Simulation summary

SnHfSe4, 2D form by PW91 -> work function 5.9 eV